AlSb0.375P0.625/Mg0.0625Zn0.9375Se interface, coherently strained to (110)-oriented Ge by HSE06 with spin–orbit coupling (remark: this method failed a lab check: barrier for electrons) => barrier height for electrons going from AlSb0.375P0.625 to Mg0.0625Zn0.9375Se 0.040 eV
InGaSb2(100) [zincblende (110)]/Si3Ge(112) [diamond structure (110)] by r2SCAN+rVV10 => work of separation W_sep 1.48 J/m2, smallest cross-interface atomic separation 2.39 Å, interface dipole potential -0.50 eV